{"formula": "P-3m1 Ag2F(01-11) on Fm-3m NaH(100)", "xc": "r²SCAN+rVV10", "remark": "this method failed a lab check: work of separation", "work of separation [J/m^2]": 0.76}
{"formula": "AlInAs2 (112) [zincblende (110)] with a BAs (110) overlayer", "xc": "r²SCAN+rVV10", "work of separation [J/m^2]": 1.39, "d_min (film–substrate) [Å]": 2.06, "interface dipole [eV]": 0.69}
{"formula": "Hf2S (0001) with a Cu3Au (111) overlayer", "xc": "r²SCAN+rVV10", "work of separation [J/m^2]": 3.79, "d_min (film–substrate) [Å]": 2.62, "ΔΦ (Cu3Au relative to Hf2S) [eV]": 0.59}
{"formula": "CuGaSe2 (101) with a ZrH2 (101) overlayer", "xc": "r²SCAN+rVV10", "remark": "this method failed a lab check: work of separation", "work of separation [J/m^2]": 1.19}